amorphous SiO2 with 4.1 OH/nm², reaction O-H* + Mo(PhEt)2 → O-Mo(PhEt)(PhEt·H)* (Mo(PhEt)2 = bis(ethylbenzene)molybdenum) at a full inhibitor layer of bis(dimethylamino)dimethylsilane (bound by SiMe2(NMe2)2 + H* → SiC4H12N* + C2H7N; 2.1 per nm²), surface cell area 1.45 nm²
functional: rev-vdW-DF2//r²SCAN+rVV10
remark: not checked against measurements; one patch of a glass that a learned potential made; the slab has a lower form
E_TS relative to the separated reactants: 1.76 eV
energy barrier with respect to the adsorbed state: 2.37 eV
change in transition-state energy on inhibition, inhibited minus uninhibited, most favourable site on each surface: 1.81 eV
ΔE_r for forming the adsorbed products from the non-interacting reactants: 0.90 eV

NH2/NH-terminated amorphous Si3N4 (4.3 NH2/nm², 4.3 NH/nm²), reaction [C5H7O2]* + Mo(PhEt)2 → [C5H7O2]Mo(PhEt)* + PhEt (Mo(PhEt)2 = bis(ethylbenzene)molybdenum) at a full inhibitor layer of acetylacetone (enol) (bound by Hacac + NH2* → C5H7O2* + NH3; 3.4 per nm²), surface cell area 1.16 nm²
functional: rev-vdW-DF2//r²SCAN+rVV10
remark: not checked against measurements; from a constrained structure, not a true saddle; its edge-sharing tetrahedra may be unusually reactive; one patch of a glass that a learned potential made; the products lie above the transition state; the slab has a lower form
E_TS relative to the separated reactants: 1.06 eV

bare Ru(0001) slab, reaction C4H11OSi* + H2O → SiMe3(OMe) + OH* at a full inhibitor layer of methoxytrimethylsilane (bound by SiMe3(OMe) → SiC4H11O* + ½ H2; 2.5 per nm²), surface cell area 1.57 nm²
functional: RPBE//r²SCAN+rVV10
remark: r2SCAN+rVV10 missed its lab check on layers' densities and losses; some of the layer's molecules broke further as it was packed
E_TS relative to the separated reactants: 0.84 eV
ΔE_r for forming the adsorbed products from the non-interacting reactants: 0.15 eV
ΔE, separated reactants → separated products: -1.00 eV
E(separated products) − E(separated reactants), with the surface annealed: -1.23 eV
reaction energy for desorption of the gaseous product: -1.15 eV